Calculated properties

Within PBEsol, Hf migration by the vacancy mechanism in zinc-blende InP in F-43m (path: the lowest for long-range travel, on In's site, paired with a vacancy of In, charge -2) (remark: the same calculation in r2SCAN missed its lab check) is found to have a migration volume ΔV$_m$ = ∂E$_m$/∂P of 3.3 Å³, a minimum ∂E$_m$/∂ε$_{biax}$ over orientations, (001) plane, tensile strain positive of -50 meV/%, a rate of change of the diffusion barrier with equibiaxial tensile strain in the (001) plane, highest value over orientations of 47 meV/%, a (∂E$_m$/∂ε)_min over orientations, uniaxial stress along [110], tension positive of -29 meV/% and a (∂E$_m$/∂ε)_max over orientations, uniaxial stress along [110], tension positive of 42 meV/%. Mo migration by the vacancy mechanism in Au in Fm-3m (path: the lowest for long-range travel, on Au's site, paired with a vacancy of Au) was studied in PBEsol (remark: this method missed its lab check), where its migration volume ΔV$_m$ = ∂E$_m$/∂P equals 3.8 Å³, its minimum ∂E$_m$/∂ε$_{biax}$ over orientations, (111) plane, tensile strain positive equals -26 meV/%, its rate of change of the diffusion barrier with equibiaxial tensile strain in the (111) plane, highest value over orientations equals -25 meV/%, its (∂E$_m$/∂ε)_min over orientations, uniaxial stress along [100], tension positive equals -69 meV/% and its (∂E$_m$/∂ε)_max over orientations, uniaxial stress along [100], tension positive equals 30 meV/%. Within PBEsol, O migration by the interstitial mechanism in CaF2 in Fm-3m (path: the lowest for long-range travel, charge 0) (remark: a rival form or path lies close; not checked against measurements) is found to have a migration volume ΔV$_m$ = ∂E$_m$/∂P of 6.1 Å³, a minimum ∂E$_m$/∂ε$_{biax}$ over orientations, (001) plane, tensile strain positive of -59 meV/%, a rate of change of the diffusion barrier with equibiaxial tensile strain in the (001) plane, highest value over orientations of -25 meV/%, a (∂E$_m$/∂ε)_min over orientations, uniaxial stress along [110], tension positive of -30 meV/% and a (∂E$_m$/∂ε)_max over orientations, uniaxial stress along [110], tension positive of 17 meV/%.